Computed values

compound, space group, system, theory, ΔE_sub [eV]
γ′-trinickel aluminide, -, "Mn_Al center, substituted fraction x = 1/8", r2SCAN+rVV10, 1.01
C15 NbCo2, "Fd-3m, No. 227", "Rh_Co center, substituted fraction x = 1/16", r2SCAN, -0.32